Computed values

Re diffusion along the coincidence interface of Mo(001) with TiN(001), matched at 8:9 surface cells, rotated by 45°, TiN strained by -0.7% and -0.7% / DFT-PBEsol (remark: the same calculation in r2SCAN missed its lab check; an idealized interface) / substitutional Re energy relative to the most stable Re site there 0.00 eV / energy of the Re–vacancy complex on Mo sites above the most stable Re configuration there 0.90 eV / energy of interstitial or interstitialcy Re above the most favourable Re configuration there 1.80 eV